formula, space group, system, functional, result
Ti6Zr3CN2, #12, -, MS-PBEl, formation enthalpy -0.81 eV per atom
Sn5SSe3Te, R3m, -, HISS, volume per atom 28.4 Å3/atom
AuPd2Sn2Sb, R-3m, -, PET-OMAD-S (machine-learned potential), arithmetic mean of the Voigt and Reuss shear moduli 7.52 GPa; VRH Young's modulus 21.94 GPa; C11 108.5 GPa; C12 96.85 GPa; C13 70.61 GPa; C33 112.3 GPa
NbGeAs, I4mm, -, PBEsol, mean density of states in a window of roughly ±0.2 eV centred on E_F 0.459 states/eV per atom; average v_F 6.132 10⁵ m/s
GaCuYMg, #216, -, LDA, formation enthalpy -0.40 eV per atom
FeGeF6, #148, -, r²SCAN, formation enthalpy -2.53 eV per atom
Y2LaNi, P4mm, -, vdW-DF-cx, mean density of states in a window of roughly ±0.2 eV centred on E_F 1.473 states/eV per atom; average v_F 2.560 10⁵ m/s
wurtzite gallium nitride, -, uniaxial strain ∥ [11-20]: +1.2%, rMS-RPBEl, E_strained − E_unstrained 1.114 meV/atom; uniaxial stress (tension positive) 2.946 GPa